LaCN2Cl (P21/m), -3.6% biaxial strain in the (001) plane
functional: DFT (LDA)
calculated direct band gap: 3.635 eV

Ge1 K2 Rb2 Si1 Zn2 (Cm), Cm order with 50% unlike pairs
functional: HSE12s
remark: doubtful: it includes the strain energy of another functional's geometry
energy relative to the ordered Amm2 structure: 0.381 meV/atom